{"compound": "2H-Si0.5Ge0.5", "system": "(11-20) facet, 5.9 Å film, hydrogen-capped", "method": "GGA-PBE", "surface energy γ relative to the bulk crystal and gas-phase H2 [J/m²]": 0.233}